1. InGaZnO4 (amorphous, low density, 4.75 g/cm³), In atom (neighbours O at 2.06, 2.12, 2.14 and 2.16 Å; nearest metal Zn at 2.89 Å; 1.74 Å from the defect) with the most spin in its sphere at an O vacancy (charge +1; the missing O was bonded to 1 In, 1 Ga and 1 Zn; nearest metals In at 1.7 Å, Zn at 1.9 Å, Ga at 2.7 Å, Zn at 2.9 Å and Zn at 3.6 Å): HSE06 on r2SCAN geometries (remark: a learned potential made the glass; this form is never the stable one in HSE06) net s spin on the atom (in its PAW sphere) 0.086 electrons, net p spin on the atom (in its PAW sphere) 0.072 electrons, net d spin on the atom (in its PAW sphere) 0.016 electrons
2. amorphous In-Ga-Zn-O (In:Ga:Zn = 5:1:3), In atom (neighbours O at 2.09, 2.12, 2.14, 2.17 and 2.29 Å; nearest metal In at 3.03 Å; 2.27 Å from the defect) at an O vacancy (charge +1; the missing O was bonded to 4 In; nearest metals In at 2.0 Å, In at 2.0 Å, In at 2.3 Å, In at 3.6 Å and In at 3.7 Å): LAK on r2SCAN geometries (remark: a learned potential made the glass; it may ionize in a larger cell; this form is never the stable one in HSE06) net s spin on the atom (in its PAW sphere) 0.011 electrons, net p spin on the atom (in its PAW sphere) 0.018 electrons, net d spin on the atom (in its PAW sphere) 0.008 electrons